First-principles data

crystal	case	method	remark	solute-to-nearest-O distance for the Hf solute [Å]	QTAIM charge of the Hf solute [e]	Voronoi volume V_V of solute Hf [Å³]
Hf at the Mo(110)/α-Al2O3(0001) coincidence interface with Al-terminated α-Al2O3	lowest-energy site, one solute atom per 0.77 nm², 11:4 surface unit cell match, twist angle 7.1°, Al2O3 strain 2.4% and -3.9%	DFT-r2SCAN	an idealized interface, with no sites tried inside the Al2O3	1.96	2.05	14.0